Calculated properties

Ag<sub>2</sub>AuRbS<sub>2</sub> in C2/m, ε<sub>biax</sub> = +1.6% in the (010) plane
functional: DFT (PBEsol)
static k value: 9.3

Ca<sub>2</sub>LiNS in P4/mmm
functional: DFT (PBEsol)
remark: doubtful
static k value: 26.8

AsCuO<sub>4</sub>Pb in P-1, ε<sub>biax</sub> = +1.5% in the (001) plane
functional: DFT (PBEsol)
static k value: 14.4

delafossite YCuO2 in R-3m, -2% uniaxial strain along [11-20]
functional: r²SCAN+D3(BJ)
static k value: 10.0